Simulation summary

Crystal & Symmetry & Case & Method & Remark & Substitution energy E_sub [eV] \\
\hline
RuTe2 & Pa-3 & Bi substituting for Te, 1 in 16 & MACE-MPA-0 (machine-learned potential) & - & 0.95 \\
Cd3S5TeZn3 & P3m1, trigonal & gallium-on-zinc substitution (site 1 of 3), 1 in 9 & DFT-PBEsol & - & 1.17 \\
LiNaNb2O6 & R3, rhombohedral & mercury-on-lithium substitution, 1 in 4 & DFT-PBEsol & doubtful: it includes the strain energy of another functional's geometry & 4.82 \\
high-pressure rhombohedral ClKO3 & - & barium-on-potassium substitution, 1 in 7 & DFT (r2SCAN) & doubtful: it includes the strain energy of another functional's geometry & 0.40 \\
HgInPt & P3m1, trigonal & germanium-on-indium substitution (site 3 of 3), 1 in 12 & DFT (r2SCAN) & doubtful: it includes the strain energy of another functional's geometry & 0.58 \\
CsCl-type AlSc & - & indium-on-aluminum substitution, 1 in 16 & RPBE & doubtful: it includes the strain energy of another functional's geometry & 0.29 \\
rock-salt NTi & Fm-3m, cubic & hydrogen-on-nitrogen substitution, 1 in 16 & PET-MAD-S 1.6 (machine-learned potential) & - & 2.61 \\
ScInN2 & P2/m & C substituting for N (site 3 of 4), 1 in 12 & DFT (r2SCAN) & - & 3.54 \\
CHfNZr & R3m, rhombohedral & titanium-on-zirconium substitution, 1 in 7 & DFT-PBEsol & - & 0.44 \\
Se4SnTa & P-3m1, trigonal & arsenic-on-selenium substitution (next to 3 Sn), 1 in 16 & DFT (LDA) & doubtful: it includes the strain energy of another functional's geometry & 1.21 \\
HfSTe & P-6m2, hexagonal & selenium-on-sulfur substitution, 1 in 8 & PET-OMat-S (machine-learned potential) & doubtful: it includes the strain energy of another functional's geometry & 0.18 \\
GaInS3 & R3c, rhombohedral & silicon-on-gallium substitution, 1 in 8 & PET-OMat-S+D3(BJ) (machine-learned potential) & - & 0.39 \\
α-O3W & P4/nmm, tetragonal & niobium-on-tungsten substitution, under -1% of biaxial strain in the (001) plane, 1 in 8 & PET-OMAD-S (machine-learned potential) & - & -0.07 \\
S2Se2SiSn & C2, monoclinic & aluminum-on-silicon substitution, under +3% of biaxial strain in the (001) plane ({110} on the underlying tetragonal axes), 1 in 5 & SevenNet-0 (machine-learned potential) & - & -0.34 \\
P2Pd3S8 & P-3m1, trigonal & silicon-on-phosphorus substitution, 1 in 4 & PBE+D3(BJ) & - & -0.07 \\
AuBe5-type Ni5Zr & F-43m, cubic & vanadium-on-zirconium substitution, 1 in 4 & DFT-PBE & - & 1.77 \\
C15 V2Zr & Fd-3m, cubic & molybdenum-on-zirconium substitution, 1 in 8 & DFT (r2SCAN) & - & -0.28 \\
TiMoAl6 & C2/m & V substituting for Mo, 1 in 6 & PET-OMat-S (machine-learned potential) & - & 0.09 \\
Mo2S7TeW2 & P3m1, trigonal & arsenic-on-sulfur substitution (site 5 of 7), 1 in 21 & r²SCAN+D3(BJ) & - & 2.11 \\
Cd3Na2S4 & P-43m, cubic & strontium-on-sodium substitution (site 2 of 2), 1 in 8 & DFT-PBEsol & - & -1.03 \\
SbPO4 & P21/m & Ge substituting for P, 1 in 4 & MACE-MPA-0+D3(BJ) (machine-learned potential) & - & 3.34 \\
GeO8Sn3 & Immm, orthorhombic & indium-on-tin substitution (site 2 of 2), 1 in 6 & DFT (LDA) & doubtful: it includes the strain energy of another functional's geometry & 2.00 \\
HfSiTe & - & bromine-on-tellurium substitution in a sheet, under +0.5% of biaxial strain in its plane, 1 in 8 & PET-MAD-S 1.6 (machine-learned potential) & - & -0.60 \\
CdSe2Zn & P-4m2, tetragonal & magnesium-on-zinc substitution, 1 in 8 & DFT-PBEsol & doubtful & -1.12 \\